DFT results

DFT-HSE06 predicts that orthorhombic AsNO [#24] (constrained to the PNO lattice) has a computed energy gap of 4.14 eV.

HSE12s gives antiperovskite Co3InN a magnetic moment per atom of 0.74 μB/atom.

DFT-PBEsol gives orthorhombic Al2PSb [#26] a lowest optical phonon frequency at Γ (imaginary shown as negative) of 49.87 cm-1, an average lattice thermal conductivity at 300 K of 24.15 W m-1 K-1 and a κl,avg (300 K, no isotope scattering) of 24.46 W m-1 K-1.

DFT-r2SCAN predicts that monoclinic Ca6S5Se [#12] ([100] axis strained uniaxially by -1%) has a lowest optical phonon frequency at Γ (imaginary shown as negative) of 129.4 cm-1, an average electronic part of the relative permittivity of 4.684 and a direction-averaged n(0) of 2.164.

DFT (LDA) predicts that hexagonal Sn2PbSi [#187] has a lowest optical phonon frequency at Γ (imaginary shown as negative) of 23.21 cm-1.

r2SCAN+SOC gives hexagonal ScCuIn [#194] a heat of formation of -0.40 eV/atom.

DFT-PBEsol gives NbW3Mo6 [Amm2] (remark: doubtful: it relaxed to a cell whose proportions differ from the given one's by over 8%) an incompressibility of 284 GPa.

DFT (LDA) gives InAlTe3 [P21/m] (+3.6% shear strain between [010] and [001]) a computed smallest direct gap of 0.576 eV.